Simulation summary

r2SCAN predicts that Co2Ga2Al [P-3m1] has a volume of 13.4 Å³ per atom.